Simulation summary

r²SCAN+rVV10 run on IrBi4 (space group R-3m, No. 166) finished: plasma frequency ω_p = 1.42 eV, root-mean-square Fermi velocity = 3.31 ×10⁵ m/s, bulk resistivity × electron mean free path = 93.8 ×10⁻¹⁶ Ω m², lowest Drude plasma frequency = 1.41 eV, maximum Drude plasma frequency = 1.42 eV, ρ × λ (best axis) = 92.3 ×10⁻¹⁶ Ω m²